Calculated properties

Compound & Symmetry & Case & Method & Remark & Result \\
\hline
orthorhombic Sr2Cu3ZnSn4 & C222 & Al dopant on a Sn site (site 1 of 3), substitution level 1/12 & r2SCAN & - & ΔE_sub 0.09 eV \\
hexagonal Ti4SnBiN2 & P-6m2 & - & MACE-MPA-0 (machine-learned potential) & - & bulk modulus B0 125 GPa \\
triclinic In3AlAs2Sb2 & P1 & neutral Sb antisite on the In site (site 2 of 3), 32-site supercell, all Δμ = 0 relative to the elemental phases & r2SCAN & doubtful & formation enthalpy 1.83 eV \\
trigonal ScAgP2Se6 & P-31c & atomically thin sheet, 4-layer & LDA & doubtful: the cell may not be fully relaxed & E_vac − E_CBM 4.19 eV \\
Sr2Au2Bi & - & (110) film, about 14 Å thick (on the ordered crystal's own axes) & PBEsol & - & length of lattice vector a 3.782 Å; b-axis length 8.020 Å; average distance from each atom to its closest neighbor 2.965 Å; out-of-plane distance between the outermost atoms 11.76 Å \\
tetragonal Cs2NbBr2I4 & I4/mmm & - & r2SCAN & - & density of states within about 0.4 eV of the Fermi energy 0.778 states/eV per atom \\
cubic V4GaSe8 & - & (001) facet, 5.0 Å slab & PBEsol+DMFT & - & maximum dynamically screened moment of a d shell in the paramagnetic state 1.042 μB; largest equal-time local magnetic moment of any d shell 2.030 μB; mass enhancement factor 2.519 \\
tetragonal LaNiRhSn2 & P4/nmm & neutral Rh vacancy, 30-site supercell, all Δμ = 0 relative to the elemental phases & HSE06 & doubtful: it includes the strain energy of another functional's geometry & formation enthalpy 1.81 eV \\
YCuP & - & slab model of the (11-20) surface, with a thickness of about 8 Å, orientation given in the ordered crystal's own axes & rev-vdW-DF2 & - & density of states within about 0.2 eV of the Fermi energy 0.717 states/eV per atom \\
monoclinic BaSrAg2Au2Sn2Se8 & P2 & - & LDA & - & hole conductivity effective mass (directional harmonic mean) 0.404 mₑ \\
Pd3In & Pmmn & Zn substituting for In, 1 in 8 & PET-MAD-S 1.6 (machine-learned potential) & - & ΔE_sub 0.62 eV \\
orthorhombic FeCo4Pd3Pt2 & Pmmm & - & PET-OMat-S (machine-learned potential) & - & cell volume per atom 13.5 A^3/atom \\
Ti3Zr2C2N3 & C2/m & - & MACE-MPA-0 (machine-learned potential) & without LO-TO splitting & highest Γ-point phonon frequency 601 cm⁻¹ \\
tetragonal Zn2OSe & I-42d & (110) facet, 3.6 Å slab & SG4 & - & E_vac − E_VBM 5.99 eV \\
cubic Mg3Gd & Fm-3m & (110) facet, 7.7 Å slab & optB86b-vdW+U+SOC & not the ground state & magnetization M 1.94 μB per atom \\
trigonal Fe2Co & P-3m1 & (10-10) facet, 10.3 Å slab & HSE06 & - & magnetization M 2.54 μB per atom \\